Calculated properties

Compound  Functional  Result
phosphorus dopant replacing silicon at film site 1, next to 2 Ti and 4 Si atoms, in sample 6 of an amorphous Ti₀.₅₀Si₀.₅₀ contact to silicon  HSE06+SOC  segregation energy E_seg from the bulk -0.58 eV; change in n-type Schottky barrier height -0.146 eV
a Σ13(510) grain boundary in Mo with C in hole 1  r²SCAN (on a learned potential's structure, grain ang: 16, mesh ang: 32, relaxed ang: 10)  GB segregation energy E_seg per defect -2.31 eV; grain boundary excess energy 0.5 J/m^2